DFT results

Task: estimate the hybrid DFT (HSE06) result for Cu2Se4W [I-42m, no. 121].
Answer: theoretical minimum vertical gap between the valence and conduction bands 2.28 eV

Q: What does DFT (r2SCAN) give for the (02-21) surface of CoRu3Sb9Te3 [R3] (no spin) (remark: may be polar)?
A: The surface energy σ is 0.8 J/m2.

Q: What does DFT (r2SCAN) give for OsRuSiZr [P4/nmm, no. 129]?
A: The volume is 15 Å³ per atom.

Q: What does Boltzmann equation in r2SCAN, with Pd's mass set to 60 give for Cu3NiPd2O6 [Pmna] (temperature: 300, mass of: Pd, mass: 60.0) (remark: without scattering by spins)?
A: The b-direction κ_ph at room temperature from the Peierls–Boltzmann equation at the r²SCAN level, with one element assigned a different atomic mass is 39.96 W/m·K and the c-axis lattice thermal conductivity at room temperature from the Boltzmann transport equation in r2SCAN with the atomic mass of one element altered is 51.33 W/m·K.

Task: estimate the r2SCAN+rVV10 result for trigonal Bi2Mg3.
Answer: volume 28 Å³ per atom

Q: What does DFT (PBEsol) give for CaZr2N3 [P-3m1]?
A: The volume is 13 Å³ per atom.

Task: estimate the DD-r2SCANH with spin-orbit coupling result for O4Tl3V [Imm2, no. 44].
Answer: theoretical E_gap 3.5 eV

Task: estimate the DFT (r2SCAN) result for an AsSbSiZn(010) slab [Cc, no. 9].
Answer: ionization potential 5.1 eV

Task: estimate the DFT (r2SCAN) result for AlBCu2Se4 [I-4, no. 82].
Answer: calculated density 5.20 g/cc, energy relative to competing phases 35 meV per atom and cohesive energy per atom 3.92 eV atom⁻¹

Task: estimate the DFT (r2SCAN) result for a F2O23Si10Zn4(100) slab [P1, no. 1].
Answer: surface energy σ 1.0 J/m2

Q: What does DD-RSH-CAM with spin-orbit coupling give for CaMg2AsP [P3m1]?
A: The theoretical E_gap is 2.2 eV.

Task: estimate the r2SCANh result for CuOTl [Pnma, no. 62].
Answer: total magnetic moment per atom 0.0 μB per atom

Q: What does r2SCAN+rVV10 give for Sr2PaP3 [C2/c]?
A: The total magnetic moment per atom is 0.0 μB per atom.

Q: What does hybrid DFT (HSE06) give for LuO4Pa [P4/mmm, no. 123]?
A: The total magnetic moment per atom is 0.0 μB per atom.

Q: What does r2SCAN+U give for B2O5V [C2, no. 5]?
A: The theoretical E_gap is 3.0 eV.

Task: estimate the DFT (r2SCAN) result for La3Rh6Sb5 [Pmmn, no. 59].
Answer: shear modulus 34 GPa and tensile modulus 91 GPa

Task: estimate the Boltzmann equation in PET-MAD, on a structure that the potential relaxed and DFT didn't result for Ba5Ge2O15W2 [P-3m1, no. 164] (temperature: 300).
Answer: direction-averaged lattice thermal conductivity at room temperature from the phonon BTE with a machine-learning interatomic potential 2.07 W/m·K, MLIP-BTE lattice thermal conductivity κ_L in the best-conducting direction at room temperature 2.39 W/m·K, lowest directional lattice thermal conductivity at room temperature from the Boltzmann transport equation with a machine-learning interatomic potential 1.44 W/m·K, κ_L anisotropy (max/min) at room temperature from the phonon BTE with an ML potential 1.66, isotopically pure mean κ_L at room temperature (MLIP, BTE) 2.08 W/m·K and mean relative phonon linewidth at room temperature (BTE, machine-learning potential) 6.55 %

Task: estimate the DFT (PBEsol) result for MoZn2 [P63/mmc, no. 194].
Answer: calculated density 9.32 g/cc and density of states at the Fermi energy 0.47 per eV per atom

Task: estimate the r2SCAN+rVV10 result for an As5BrSr8(110) slab [I-4, no. 82].
Answer: surface energy σ 0.7 J/m2

Q: What does Boltzmann equation in r2SCAN+U give for B2MnNiO6 [R-3, no. 148] (temperature: 300) (remark: without scattering by spins)?
A: The average lattice thermal conductivity at room temperature (r2SCAN+U) is 24.5 W/m·K, the κ_lat along the lowest-conductivity axis (T = 300 K, BTE, r²SCAN+U) is 19.22 W/m·K and the lattice thermal conductivity anisotropy κ_max/κ_min at room temperature (r2SCAN+U, BTE) is 1.41.

Q: What does Meep, on r2SCAN with the gap of HSE06 give for BaLiSb [P63/mmc, no. 194]?
A: The WGP ER (λ = 365 nm) is 18.2 dB and the optical transmission through the wire-grid polarizer (WGP) at 365 nm is 67 %.

Task: estimate the hybrid DFT (HSE06) result for BO4V [I41/amd, no. 141].
Answer: theoretical E_gap 2.4 eV

Q: What does DFT (r2SCAN) give for Pt2Cu4Zn [C2/m]?
A: The signed spin polarisation of the current (majority +, minority −) is 0.00 %, the minimum plasma energy ħω_p over all directions is 5.86 eV, the intraband plasma frequency maximised over crystal directions is 6.45 eV, the resistivity–mean free path product is 10.2 10⁻¹⁶ Ω m², the ρ_0λ along the optimal transport axis is 9.3 10⁻¹⁶ Ω m² and the ρ_0λ along the worst transport axis is 11.0 10⁻¹⁶ Ω m².

Q: What does DFT (PBEsol) give for Ti3ZnN [Pm-3m]?
A: The bulk modulus is 176 GPa.